Simulation summary

Rh6IrPt [P4/mmm] | r2SCAN meta-GGA | 4d-projected local density of states at the Fermi level per eV per rhodium atom: 1.18 | 5d-projected local density of states at the Fermi level per eV per iridium atom: 0.92 | 5d-projected local density of states at the Fermi level per eV per platinum atom: 0.87